Computed values

PBE run on NbSnSe2Te2, nanosheet, biaxially strained in plane by +1.2% (remark: doubtful) finished: vacuum work function = 5.0 eV
PBE+D3(BJ)+U run on CuSn5O6, nanosheet (remark: doubtful) finished: vacuum work function = 5.2 eV
PBE run on MgCuCl4, sheet finished: vacuum work function = 6.8 eV
PBE run on NbS2, nanosheet, biaxially strained in plane by +2% finished: vacuum work function = 6.2 eV
r2SCAN run on WNbTe4, nanosheet finished: vacuum work function = 5.0 eV
PBE run on NbW2S6, nanosheet, biaxially strained in plane by -1% finished: vacuum work function = 5.8 eV
PBE run on YCl, nanosheet, biaxially strained in plane by +2.4% finished: vacuum work function = 4.7 eV
PW91 run on TaWS4, nanosheet, +4.5% uniaxial strain along the shortest lattice vector finished: vacuum work function = 5.9 eV
revPBE run on Ga2SeTe2, sheet, on the lattice of Sc2SeTe2 finished: vacuum work function = 5.3 eV
PBE run on ordered Hf0.5Ti0.5Se2, nanosheet, +1% uniaxial strain along the shortest lattice vector finished: vacuum work function = 5.3 eV
r2SCAN run on NbWS4, sheet finished: vacuum work function = 6.1 eV
r2SCAN run on TaSe2, nanosheet finished: vacuum work function = 5.5 eV
rVV10 run on PtMoSeTe3, sheet (remark: doubtful) finished: vacuum work function = 4.4 eV
HSEsol run on Sn2TeSSe2, nanosheet, biaxially strained in plane by -0.75% (remark: doubtful) finished: vacuum work function = 5.3 eV
LDA run on WNbS3Se, nanosheet, uniaxial strain of +1.5% in the sheet plane, transverse to the shortest primitive vector, no Poisson relaxation (remark: doubtful) finished: vacuum work function = 6.1 eV
PBEsol run on HfNbSe2Te2, nanosheet (remark: doubtful) finished: vacuum work function = 4.9 eV